Computed values

* Mo$_3$WNbTa$_3$ in Cmm2, +1% equibiaxial strain in (001): PBE longest distance from Nb to its first shell of neighbours 2.853 Å, strain normal to the (001) plane -0.994 %
* Hg$_2$CuAuSi$_2$ in F222: SevenNet-l3i5 (machine-learned potential) volume 18.4 Å³ per atom
* Ti$_2$ZrBa$_3$O$_9$ in Pmm2, uniaxially strained by +2% along [001], zero transverse strain: PBEsol mean distance to the nearest neighbour 2.114 Å, shortest distance from Ti to its first shell of neighbours 1.814 Å, longest distance from Ti to its first shell of neighbours 2.035 Å
* rutile MoO2 in P42/mnm: PBE+D3(BJ)-ATM net moment 0.66 μB per atom
* HfHgCO in P3m1: HSE06@PBE theoretical smallest direct gap 2.820 eV
* Li$_2$SiO$_3$ in Cmc2$_1$, -2.4% equibiaxial strain in (100): rigid-ion Morse (force field) energy relative to the unstrained cell 5.393 meV/atom, mean in-plane stress, positive in tension -3.615 GPa
* NiPtCo$_6$ in P4/mmm: PW91 net moment 1.37 μB per atom
* Co$_2$Ru$_2$MoTa in Imm2: r2SCAN (remark: doubtful: it includes the strain energy of another functional's geometry) energy of formation 0.04 eV per atom
* Ag$_5$As in R32: PBEsol density of states at the Fermi level 0.258 states/eV per atom
* SnHfO$_4$ in Cmmm, +3% equibiaxial strain in (001): LDA (remark: without LO-TO splitting) top optical phonon 723 cm⁻¹
* ordered W$_{0.75}$Mo$_{0.25}$Fe$_2$ in P3m1, +1% equibiaxial strain in (10$\bar{1}$0): PBE (remark: doubtful) lattice constant c 7.857 Å, density 12.23 g/cm³, mean distance to the nearest neighbour 2.444 Å, shortest distance from Fe to its first shell of neighbours 2.272 Å, longest distance from Fe to its first shell of neighbours 2.409 Å, strain normal to the (10-10) plane -0.653 %
* Hf2CoRu2Si4 in Imm2: PBEsol volume 15.4 Å³ per atom